DFT results

According to r2SCAN, Ta self-diffusion along the Σ7 (321)[-111] symmetric tilt grain boundary in bcc Ta (remark: this method missed its lab check; metastable, as the host can rebuild around the defect; may depend on the cell's width) has an activation energy difference relative to bulk diffusion, along the easiest direction of -1.80 eV.
At the RPBE level, GB diffusion of Nb in the Σ5 (210)[001] symmetric tilt GB of fcc Ir (remark: the same calculation in r2SCAN missed its lab check; may depend on the cell's width) shows an activation energy for migration of the Nb–vacancy pair on Ir sites along [1$\bar{2}$0] of 1.83 eV.
According to ωB97M-V/SMD//B3LYP-D4, the wet-etch reaction in which aqueous F⁻ breaks the Si-Si bond of silicon modeled as a SiH$_{2}$(SiH$_{3}$)-SiH$_{3}$ cluster (6 additional explicit water molecules, 1 M etchant, associative mechanism) (remark: this method missed its lab check; no saddle was found, so a constrained structure stands in for it) has a ΔG(separated reactants → TS2) for Si–Si bond cleavage at 25 °C of 86.3 kJ mol⁻¹ and a Gibbs energy of the third activated complex (Si-O bond forming) minus the summed Gibbs energies of the individual reactants at 25 °C of 94.6 kJ mol⁻¹.
According to RPBE on r2SCAN geometries, tantalum diffusion by exchange with a vacancy in ruthenium monosilicide (space group Pm$\bar{3}$m, cubic) (on the Ru sublattice, in a pair with one Ru vacancy) (remark: not checked against measurements) has a binding energy of the solute–vacancy pair (positive values mean binding) of -0.03 eV.
At the harmonic transition-state theory on r2SCAN+rVV10//rev-vdW-DF2 level, *PF$_{3}$ → *PF$_{2}$ + *F on NiAl(100) (Al-terminated) (remark: the same calculation in rev-vdW-DF2 missed its lab check on barriers; an adsorbate has partly split; further bonds break past the saddle) shows a log10 k$_{b}$ (s⁻¹ per site, unit coverages) at 300 °C of -3.8.
At the LAK on r2SCAN geometries level, an O atom (bonded to 1 In and 3 Zn; 3.88 Å from the defect) at interstitial H (charge -1; as a hydroxyl; nearest metals Zn at 2.4 Å, Zn at 2.6 Å, In at 2.7 Å, In at 2.8 Å and In at 2.8 Å) in amorphous In-Zn mixed oxide with a molar In-to-Zn ratio of 2:1 (remark: such values missed their lab check; a learned potential made the glass; it may ionize in a larger cell; metals trap two of the electrons, and in HSE06 such forms are almost never as stable as charge +1) shows a ¹⁷O NMR quadrupolar coupling parameter C_Q of 1.18 MHz.
According to HSE06 on r2SCAN geometries, an H atom (of a hydroxyl; nearest O at 0.976 and 1.81 Å; its O has Zn at 1.93 Å (which has 4 O), Zn at 2.08 Å (5 O), Zn at 2.14 Å (5 O)) at interstitial H (charge -1; as a hydroxyl; nearest metals Zn at 2.3 Å, Zn at 2.4 Å, Zn at 2.5 Å, Zn at 2.6 Å and In at 2.8 Å) in amorphous In-Ga-Zn oxide (In:Ga:Zn = 2:1:3) (remark: such values missed their lab check, which had only other elements; a learned potential made the glass; metals trap two of the electrons, and in HSE06 such forms are almost never as stable as charge +1; includes a lasting rearrangement of the glass) has an electric quadrupole coupling constant C_Q of the ²H nucleus of 0.258 MHz and an asymmetry parameter η of the electric field gradient tensor of 0.06.
At the r2SCAN ΔSCF level, an In atom (neighbours O at 2.09, 2.12, 2.12, 2.13, 2.25 and 2.46 Å; nearest metal In at 3.10 Å; 2.59 Å from the defect) at interstitial H (charge +1; as a hydroxyl; nearest metals In at 2.5 Å, In at 2.6 Å, In at 2.6 Å, In at 2.8 Å and In at 3.1 Å) in amorphous phase of In-Ga-Zn-O with 10:1:1 cation stoichiometry (remark: not checked against measurements; a learned potential made the glass; includes a lasting rearrangement of the glass; without the cell's charged background, about 0.2 eV higher per unit of positive charge) shows a ΔE$_{B}$(In 3d) with respect to the pristine-film In average of -0.08 eV.